| Formula | Case | Functional | Remark | Energy of the transition state relative to the gas-phase reactant [eV] |
|---|---|---|---|---|
| elementary step SiH3N(CH3)2* → N(CH3)2* + SiH3* on CoSi(100) (Co/Si termination) precovered with 3.4 CO per nm² | periodic surface cell of 1.17 square nanometres | r2SCAN+rVV10//rev-vdW-DF2 | the same calculation in rev-vdW-DF2 missed its lab check on clean surfaces' barriers; the energy of spin polarization is rev-vdW-DF2's; only an estimate, as no saddle converged; the slab's lower magnetic state isn't used | -1.24 |
| N2H4* → 2 NH2* on I-precovered Mo(110) (6.2 I/nm²) | periodic surface cell of 1.12 square nanometres | rev-vdW-DF2 | this method missed its lab check on clean surfaces' barriers; any barrier to entering the layer is left out; only an estimate, as no saddle converged | -0.44 |
| the reaction HCOOH* → HCOO* + H* on Rh(211) precovered with 5.6 Cl per nm² | 1.07 nm² cell | optB88-vdW//rev-vdW-DF2 | the same calculation in rev-vdW-DF2 missed its lab check on clean surfaces' barriers; any barrier to entering the layer is left out | -0.01 |
| reaction Ru(C2H5)Cp(CO)2* → Ru(cyclo[CCHCHCHCH])(C2H5)(CO)2* + H* on Ru(10-15) precovered with 11.8 H per nm² | periodic surface cell of 1.69 square nanometres | RPBE//rev-vdW-DF2 | only an estimate, as no saddle converged | 1.40 |
| the reaction CH3CH2I* → CH2CH2I* + H* on Ir(111) precovered with 1.9 (MeCp) per nm² | 1.61 nm² cell | optB88-vdW//rev-vdW-DF2 | the same calculation in rev-vdW-DF2 missed its lab check on clean surfaces' barriers; any barrier to entering the layer is left out; further bonds break past the saddle | -0.57 |
| the reaction Mo((CH3)3CN)2(N(CH3)2)2* → Mo((CH3)3CN)2(CH3NCH2)(N(CH3)2)* + H* on Si-terminated tetragonal MoSi2(112) precovered with 3.6 I per nm² | 1.65 nm² cell | rev-vdW-DF2 | this method missed its lab check on clean surfaces' barriers; any barrier to entering the layer is left out | -0.98 |